DFT results

Formula, Symmetry, Functional, Remark, Formation energy referenced to the Pm-3m phases of SrNiO₃ and BaNiO₃ [meV/atom]
BaSrNi2O6, Fm-3m, PBEsol, doubtful: the cell and its end members may not have kept one structure, 5.386